Simulation summary

praseodymium nitride (PrN) (#225) (under biaxial strain of -0.5% in the (001) plane) was studied in SevenNet-0 (machine-learned potential), where its energy difference ΔE with respect to the unstrained lattice equals 0.685 meV atom⁻¹ and its direction-averaged in-plane stress σip (positive for tension) equals -1.249 GPa.